First-principles data

We ran DFT (PBE) on the (110) surface of zinc-blende GaN in F-43m (4.8 Å film) and found that its mean distance to the nearest neighbour is 1.893 Å, its distance between the film's outermost nuclei is 3.307 Å and its shortest distance between two atoms is 1.864 Å. We ran HSE03 on rhombohedral AlIn2N5Sc2 in R3m and found that its calculated band gap is 2.78 eV. When the (10-10) surface of trigonal PbSSe2Sn2 in P-3m1 (3.6 Å film) is calculated with HSE06 hybrid DFT, the electron affinity is 4.10 eV. We ran PET-OMAD-S (machine-learned potential) on trigonal HgSeTeZn in P3m1 and found that its shear modulus (Hill average) is 17.75 GPa, its Young's modulus (Hill average) is 47.50 GPa, its elastic constant C11 is 72.20 GPa, its elastic constant C12 is 39.92 GPa, its elastic constant C13 is 30.56 GPa and its elastic constant C33 is 94.97 GPa. Experimentally, bulk GeO2 (hexagonal, quartz type, P3121) has a band gap of 6.6 eV. We ran PBE0@PBE on the (0001) surface of hexagonal GeO2 (7.6 Å film) and found that its calculated smallest direct gap is 5.243 eV. We ran r2SCAN meta-GGA on trigonal Lu3Os8Sc in P3m1 and found that its density is 16.90 g/cm³, its mean distance to the nearest neighbour is 2.725 Å, its lattice constant a is 5.214 Å, its lattice constant c is 8.729 Å, its mean distance from Lu to its 16 nearest neighbours is 3.115 Å and its mean distance from Sc to its 16 nearest neighbours is 3.106 Å. When tetragonal Ge2PbSi in P-4m2 is calculated with DFT-LDA, the volume is 25.6 Å³ per atom. When a sheet of InGaSeTe in R3m (1 layer) is calculated with r2SCAN+D3(BJ), the cleavage energy is 0.26 J/m². When rhombohedral AlInS3 in R-3 is calculated with DFT-LDA, the hole mass (harmonic mean over directions) is 0.700 m_e. When the (110) surface of orthorhombic Ge2HfSi2Ti in F222 (8.6 Å film) is calculated with DFT (PBEsol), the work function is 4.07 eV. We ran DFT (PBE) on monoclinic Cd2MgO6Zn3 in C2 and found that its calculated smallest direct gap is 0.559 eV. We ran PET-OMat-S (machine-learned potential) on orthorhombic BaHfO6SrZr in Pmmm and found that its volume is 14.7 Å³ per atom. We ran vdW-DF-cx on a nanosheet of 2H-SSeW (3 layers) (remark: doubtful) and found that its electron affinity is 3.46 eV. When In4ScAlAs6 in P3m1 is calculated with PET-MAD-S 1.6 (machine-learned potential), the volume is 27.5 Å³ per atom. When orthorhombic NbO4V in Pmn21 is calculated with DFT-LDA, the volume is 10.5 Å³ per atom. We ran optB88-vdW on an Ag substitutional on Pd in monoclinic Al8Pd4Th in C2/m (1 in 8) (remark: doubtful: it includes the strain energy of another functional's geometry) and found that its substitution energy is 1.65 eV.